compound & space group & method & calculated band gap [eV] \\
\hline
Ge$_{2}$BiGaTe$_{5}$ & Cm & B1WC & 1.0 \\
AlGaTe$_{3}$ & Cc & HSE12s & 1.2 \\